Computed values

| crystal | space group | case | theory | remark | result |
|---|---|---|---|---|---|
| Cd₂InSbO₂ | I4/mmm, no. 139 | - | PBE | doubtful: it includes the strain energy of another functional's geometry | formation energy -0.55 eV/atom |
| SiGe₅N₈ | Cc, no. 9 | (001) biaxial strain, ε = -2.4% | r2SCAN | - | energy relative to the unstrained cell 17.20 meV/atom; mean in-plane stress, positive in tension -9.682 GPa |
| HgTe | P3₂21, no. 154 | (0001) biaxial strain, ε = -2% | PET-OMat-S+D3(BJ) (machine-learned potential) | - | lowest optical phonon at the zone centre (negative if imaginary) 29.85 cm⁻¹ |
| MnCoPtCu | Pmmm | - | revPBE | - | density of states within about 0.2 eV of the Fermi level 0.971 states/eV per atom; spin polarisation near the Fermi level -5.58 %; largest spin moment on one atom 3.292 μB |
| In₅Bi₃ | I4/mcm, no. 140 | -0.75% [110] uniaxial strain | PBE | - | density of states within about 0.4 eV of the Fermi level 0.527 states/eV per atom; energy relative to the unstrained cell 0.247 meV/atom; uniaxial stress, positive in tension -0.267 GPa |
| CsYHf₂O₆ | P4/mmm, no. 123 | - | PBE | - | density 7.928 g/cm³; mean distance to the nearest neighbour 2.215 Å; lattice constant a 4.135 Å; lattice constant c 8.265 Å; mean distance from the Cs site to its 12 nearest neighbours 3.106 Å |
| Zn₇S₆Se | Imm2, no. 44 | - | Stillinger-Weber (force field) | - | volume 20.3 Å³/atom |
| MgNi₆O₈ | P-1, no. 2 | - | PBE+U | - | formation energy -1.10 eV/atom |